Computed values

| Compound | Symmetry | Method | Highest polar longitudinal optical phonon frequency [cm^-1] |
|---|---|---|---|
| monoclinic NiB2S4O16 | C2/c | r²SCAN+U and HSE06 | 1422 |